Computed values

## three-reactant thermal ALD of iridium on the Ir(100) facet, with an Ir(CH<sub>2</sub>CHCH<sub>2</sub>)(CO)<sub>3</sub> dose, then an O<sub>2</sub> dose, then a H<sub>2</sub> dose, doses: 10 Pa for 2 s then 100 Pa for 10 s then 100 Pa for 10 s, with 5 s purges
a mean-field microkinetic model on r2SCAN+rVV10//rev-vdW-DF2 (worse than guessing on published processes) results
remark: this model missed its lab check; the precursor already loosens a ligand as it lands; the model has no sink for the precursor's carbon, so any that stays limits growth; self-limited growth
net Ir growth per cycle (100 °C): 3.6 atoms/nm²
net Ir growth per cycle (200 °C): 5.5 atoms/nm²
net Ir growth per cycle (300 °C): 5.6 atoms/nm²